{"compound": "amorphous SiO₂ film surface with an areal OH density of 4.1/nm²", "system": "tris(acetylacetonato)ruthenium adsorbed on a full inhibitor layer of acetic acid (bound by AcOH + OH* → C2H3O2* + H2O; 3.4 per nm²), less one molecule per cell,, 1.45 nm² slab cell, gas phase at 10 Pa", "method": "transition-state theory on rev-vdW-DF2//r2SCAN+rVV10", "remark": "not checked against measurements; crowded by its periodic images; one patch of a glass that a learned potential made; the slab has a lower form; with estimated vibrations", "log₁₀ of the equilibrium fractional surface coverage of the undissociated molecule at 250 °C, reactions excluded": -6.4}